Calculated properties

Task: estimate the DFT (LDA) result for BaBiO₂Cl (Cmcm).
Answer: ΔEf -2.29 eV per atom